## HfO2 (space group #29), (V_O–C_O) defect complex, charge -2, at a 4-fold site of O, C1 symmetry, local vibrational mode: the only one
RPBE at r²SCAN's lattice results
remark: its lab check passed, but had no case like this; may lie within the host's longitudinal optical band
harmonic wavenumber ν̃: 835 cm^-1

## amorphous indium gallium zinc oxide with an atomic ratio of In:Ga:Zn = 1:3:2, O atom (bonded to 1 In, 1 Ga and 2 Zn; 2.79 Å from the defect) at an O vacancy with one H 2.1 Å away (charge -1; as H on metal; the missing O was bonded to 1 In, 1 Ga and 1 Zn; the metals nearest to the vacant site are Zn at 1.5 Å, Ga at 1.6 Å, In at 2.4 Å, Ga at 3.1 Å and Zn at 3.3 Å)
DFT-r2SCAN results
remark: such values missed their lab check; a learned potential made the glass; the structure isn't a minimum in HSE06; metals trap two of the electrons, and in HSE06 such forms are almost never as stable as charge +1
electric quadrupole coupling constant C_Q of the O-17 nucleus: 1.52 MHz
electric field gradient asymmetry parameter: 0.48

## hexagonal La2O3 (space group P-3m1), Al on La's site next to a vacancy of La, charge -3, atom: Al with 4 O at 1.78 to 1.83 Å, part of the defect
HSE06 ΔSCF on r²SCAN geometries results
remark: such values missed their lab check, which had only other elements
Al 2p binding energy minus that of aluminum substituting for lanthanum in charge state 0: -0.48 eV

## gaseous Hf(OMe)3(SMe), name: (methanethiolato)trimethoxohafnium
binary-encounter-Bethe (BEB) theory on G0W0 levels//ωB97X-D3(BJ) results
remark: not checked against measurements
peak electron-impact total ionization cross section (TICS): 26.6 Å²
incident electron energy at maximum ionization cross section: 75 eV

## SnGeSeTe monolayer of the SnS structure type whose top side carries Ge and Se and whose bottom side carries Sn and Te, coherent switching, fixed cell
DFT-r2SCAN results
remark: not checked against measurements; the gap closes away from the polar form, so it's sensitive to the k-mesh
barrier to polarisation reversal: 477.91 meV per 4-atom cell

## cubic Y2O3, (V_Y–N_O) defect complex, charge state +1, C1 symmetry
HSE06 at r²SCAN's lattice results
remark: the defect has a further local mode, which wasn't calculated
mean separation of the defect's nitrogen atom from 2 neighbouring oxygen atoms: 1.353 Å

## reaction W((CH3)3CN)2(N(CH3)2)2* → W(CH3C(CH2)(CH3)N)((CH3)3CN)(N(CH3)2)2* + H* on Si-terminated tetragonal WSi2(112)
RPBE//rev-vdW-DF2 results
remark: this method puts whole depositions too far uphill
surface reaction energy ΔE, each adsorbate in its own cell: -0.19 eV

## hydrogen-covered germanium (001) 2×1 surface, reaction Ga(CH3)3(g) + H* → Ga(CH3)2* + CH4(g) (exchange with a surface group; the two bonds swap partners) at a surface Ge atom, lateral cell area of 2.56 nm²
transition-state theory on HSE06-D3(BJ)//r²SCAN+rVV10 results
remark: not checked against measurements
log10(rate/s⁻¹) per free site from the gas at 1 Torr, 300 °C: -2.7
log10(rate/s⁻¹) per free site from the gas at 1 Torr, 400 °C: -2.1
log10(rate/s⁻¹) per free site from the gas at 1 Torr, 500 °C: -1.7
log10 of the surface reaction rate constant in s⁻¹, starting from the adsorbed state, at 300 °C: 3.9
log10 of the surface reaction rate constant in s⁻¹, starting from the adsorbed state, at 400 °C: 5.1
log10 of the surface reaction rate constant in s⁻¹, starting from the adsorbed state, at 500 °C: 6.0

## α-Al2O3, (Zn_Al–C_O) defect complex, charge 0, spin 1/2, about C1 symmetry, nucleus: Al with 5 O at 1.80 to 2.03 Å and 1 C at 2.00 Å, 2.0 Å from the atom with the most spin
DFT-HSE06 results
remark: this charge is never the stable one; the isotropic part lacks core polarization
aluminum-27 A-tensor principal value closest to zero: 12.6 MHz
principal ²⁷Al hyperfine coupling of second-largest magnitude: 12.8 MHz
largest-magnitude principal value of the ²⁷Al hyperfine tensor: 29.6 MHz

## low-cristobalite SiO2(101) carrying 4.9 single (Q³) SiOH groups per 100 Å², reaction O-GeH3* + NH3 → O-GeH2(NH2)* + H2 (co-reactant's ligand exchange; following O-H* + Ge2H6 → O-GeH3* + GeH4; the grafted Ge is bonded to one O of the surface; GeH3 = germyl), lateral cell size 1.63 nm²
r²SCAN+rVV10 results
lower limit of the transition-state imaginary vibrational frequency: 834 cm^-1

## β-Si3N4(0001) at a coverage of 6.0 F nm⁻² plus 6.0 NH nm⁻², etch step (*N)SiF3 + Cl(g) → *N• + SiClF3(g) (Cl• breaking the last Si-N back bond, from the Si side; once the site has reacted with 2 HF), A = 1.50 nm² per surface cell
transition-state theory on rev-vdW-DF2//r²SCAN+rVV10 results
remark: r2SCAN+rVV10 missed its lab check on barriers; semilocal DFT tends to lower or remove radicals' barriers
log10 of the surface reaction rate constant in s⁻¹ at 25 °C, from the adsorbed state: 3.2
log10 of the surface reaction rate constant in s⁻¹ at 250 °C, from the adsorbed state: 7.1
log10 of the surface reaction rate constant in s⁻¹ at 600 °C, from the adsorbed state: 9.2

## ZrN (space group #225), Mn on Zr's site at the coherent twin boundary through the cations on (111)
DFT-r2SCAN results
net atomic charge of Mn from Bader analysis, site nearest the fault plane: 1.06 e
distance between manganese and its closest atom, for Mn on the site nearest the fault plane: 2.374 Å
manganese Bader net charge away from the fault (bulk-like site): 1.27 e
Mn nearest-neighbour distance far from the fault plane: 2.297 Å
V_rel (far from the fault): -2.0 Å3

## NiSi(010) (clean surface, Pnma indexing, b = shortest axis), Cl atom (bonded to Si, and to Ni of the surface) of intact adsorbed SiMe2Cl2, adsorption density 0.89 nm⁻²
r²SCAN on r²SCAN+rVV10 geometries results
remark: the thin slab distorts; the surface is metastable, as it has a lower form; at best metastable, as a reacted form is lower
ground-state Bader charge of Cl: -0.75 e
Bader atomic charge q(Cl) in the core-hole final state, hole charge counted: -0.11 e
Bader electrons gained by the adsorbate upon core-hole creation (overestimates the charge transfer): 0.33

## aqueous Zr(OH)F2-OZr(OH)3 + HF2⁻ reaction (Zr–O cleavage, ZrO2 cluster model), 3 additional explicit waters, etchant concentration 1 mol/L, via initial coordination of the entering group to the metal
PBE0-D3(BJ)/SMD//B3LYP-D4 results
remark: this method missed its lab check; the metal has fewer neighbors than in many solids, so may react far more easily than its film; the metal may hold too few waters; ωB97M-V's barriers on metals are below measured ones; forms with a further bridge, which can be much lower, were left out
overall free-energy barrier ΔG‡ (25 °C, largest climb from the reactants or any earlier minimum): 46.3 kJ/mol
log10 of the reaction rate per bond in 1/s from the Eyring equation at 25 °C with 1 M etchant: 4.7

## fluorine interstitial (F_i) in amorphous In-Zn oxide with In:Zn = 1:2
HSE06 (relaxed in HSE06) results
remark: a learned potential made the glass; not checked against measurements; a lower hop is often missed; one hop doesn't show how mobile it is
σ(E_a) over sites, lowest single hop of F, q = -1: 0.38 eV

## intermediate 2 for H2O2 oxidation of the Ga-P bond of Ga(OH)2(H2O)-PH2 (GaP cluster model) in aqueous solution, 3 further explicit waters, etchant at 1 mol/L, multistep oxidation; at this point: with the bond whole and a new group other than water on the metal
B3LYP-D4/C-PCM results
interatomic distance r(Ga-P) for the bond to the departing group: 2.668 Å

## gas-phase reaction Ta(NMe2)5 → Ta(NMe2)4 + NMe2
a collision-limit estimate on ωB97M(2)//PBE0-D3(BJ) results
remark: not checked against measurements
log10 of an upper bound on the high-pressure rate constant in s⁻¹ at 400 °C: -2.3

## Si-terminated CoSi2(111) with P at the transition state for inward diffusion, P at 2.0 at./nm², between its strongest binding sites 0 to 2.58 Å and 2.58 to 5.16 Å under the surface
rev-vdW-DF2 results
remark: a whole plane shifted sideways, so it may depend on the slab's size; the saddle leads to a state with a displaced host atom
lower of the two P vibrational frequencies perpendicular to the path (host atoms fixed): 284 cm^-1

## a Si dangling bond (backed by three Si) near the interface of Al2O3 on Si(001), 0.5 Å into the Si from interface 2, the lower (001) face of Si against Al2O3, total charge +1, reaction: Si-H → bare Si + H in a nearby bond
HISS results
remark: one path at one site in one model; the same calculation in HSE06 missed its lab check
transition-state energy relative to the neutral passivated site and a hole at the silicon valence-band edge: 2.29 eV
E_fin relative to the neutral passivated site and a separate hole at the Si VBM: 1.44 eV

## Zn segregated to a substitutional site at the Σ5 (310)[001] STGB in fcc Cu, one Zn atom per 0.20 nm² of GB area, tension normal to the GB at 0 K, lateral lattice parameters fixed, 40-site bicrystal, minimum width 3.6 Å, GB spacing 12 Å
DFT-PBEsol results
remark: not checked against measurements; usually a few % past an instability
ideal tensile strength (ITS, max. normal stress): 18.6 GPa

## zinc-blende AlAs, (Si_Al–C_As) defect complex, charge 0, C3v symmetry, atom: the defect's C, with 1 Si and 3 Al as neighbours
DFT-r2SCAN results
remark: further local modes may be missing
single-atom spring constant k_max along the stiffest direction with all other atoms clamped: 15.6 eV/Å²
on-site force constant along the intermediate principal axis (all other atoms fixed): 12.0 eV/Å²
smallest eigenvalue of the on-site force-constant matrix with all other atoms held fixed: 11.9 eV/Å²

## gas-phase ion-pair formation e⁻ + GaMe2(NEtMe) → GaMe2⁻ + NEtMe⁺ (rearranged) + e⁻
CCSD(T)//ωB97X-D3(BJ) results
remark: not checked against measurements
thermodynamic threshold (T = 0 K): 7.73 eV

## glassy MgSiO3, one He atom, at one cell's bottleneck, in a ring of 1 Mg, 4 Si and 5 O atoms, centred 1.71 Å from the nearest atom of the undisturbed glass, closest contact He to O 2.12 Å
r²SCAN+rVV10 results
remark: not checked against measurements; a learned potential made the glass
activation energy for permeation, from the gas phase to the top of the easiest path through the glass: 0.99 eV
percolation barrier for diffusion through the glass, measured from the deepest site: 0.96 eV
change in the permeation barrier due to zero-point motion: 0.07 eV

## amorphous indium gallium zinc oxide with an atomic ratio of In:Ga:Zn = 1:4:1, Ga atom (neighbours O at 1.86, 1.86, 1.96, 1.97 and 1.99 Å; nearest metal Zn at 2.87 Å; 3.83 Å from the defect) at an O vacancy (charge +2; the missing O was bonded to 2 Ga and 1 Zn; nearest metals Ga at 2.2 Å, Zn at 2.5 Å, Ga at 2.9 Å, Ga at 3.0 Å and Ga at 3.2 Å)
DFT-r2SCAN results
remark: such values missed their lab check; a learned potential made the glass; includes a lasting rearrangement of the glass
⁷¹Ga C_Q: -14.3 MHz
electric field gradient asymmetry parameter: 0.69